DFT results

Formula & Space group & Functional & Result \\
\hline
Nd3MnBi5 & P63/mcm, No. 193 & r2SCAN+rVV10 & ωp 3.31 eV; rms band velocity at the Fermi level 5.78 ×10⁵ m/s; product of resistivity and mean free path 30.9 ×10⁻¹⁶ Ω m²; ħω_p,min 2.22 eV; largest principal plasma frequency 4.80 eV; resistivity scaling figure of merit ρλ for the best axis 17.0 ×10⁻¹⁶ Ω m² \\
Cu4OF6 & P1, No. 1 & r²SCAN & mh* (9° from b*) 11 mₑ; effective mass of holes at an angle of 19° to [10−1] 20 mₑ; mh at 20° to the (100) plane normal 30 mₑ \\